DFT results

## triclinic C16H20MnN2O18 [P-1, #2]
r²SCAN+U+rVV10 results
number of electrons in occupied 2p states per C atom: 2.4
centre of gravity of the occupied C 2p states with respect to the top of the valence band: -5.97 eV
number of electrons in occupied 2p states per O atom: 4.7
centre of gravity of the occupied O 2p states with respect to the top of the valence band: -5.06 eV